DFT results

We ran DFT (r2SCAN) on the (001) surface of PtCu2Al2 (C2/m) (8.9 Å film) and found that its surface energy is 1.63 J m-2.
We ran PET-MAD-S 1.6 (machine-learned potential) on the (100) surface of Ti2CN (Pmmn) (9.0 Å film) and found that its surface energy is 3.53 J m-2.
When the (0 1 0) facet of orthorhombic W₂Mo (No. 69) (11.1 Å thick) is calculated with DFT (PBEsol), the surface energy is 3.41 J m-2.
When the (1 1 0) facet of cubic LiAg₂Cd (No. 225) (9.1 Å thick) is calculated with DFT (PBE) (remark: doubtful: it includes the strain energy of another functional's geometry), the surface energy is 0.68 J m-2.